Crystal & Symmetry & Case & Theory & Lattice parameter a [Å] & c-axis lattice parameter [Å] & Mean distance between the dopant and its 3 nearest neighbours [Å] & Relative variation of the volume per atom [%] \\
\hline
trigonal TiSn$_{2}$S$_{2}$Se$_{4}$ & P$\bar{3}$m1, trigonal & Cl-for-Se substitution (ClSe) (next to 3 Ti), 1 in every 16 substituted & r2SCAN+D3(BJ) & 3.688 & 18.21 & 2.609 & -0.189 \\